DFT results

a V_O–2H complex near the HfSiO<sub>4</sub>/Si(001) interface (a-HfSiO<sub>4</sub>, 0.4 Å from interface 1 = upper Si(001) surface in contact with HfSiO<sub>4</sub>) was studied in HISS (remark: one site in one model; one charge is only metastable; the passivant doesn't stay bonded at the defect; the same calculation in HSE06 missed its lab check), where its (+1/0) charge transition level above the Si VBM equals -0.15 eV. Within r²SCAN, V_Si + 3 H near the Si<sub>4</sub>O<sub>5</sub>N<sub>2</sub>/Si(001) interface (1.0 angstroms inside the silicon from interface 1) (remark: one site in one model; one charge is only metastable; the same calculation in HSE06 missed its lab check) is found to have a (+2/+1) charge transition level above the Si VBM of -1.20 eV and a (0/-1) charge transition level above the Si VBM of 0.79 eV.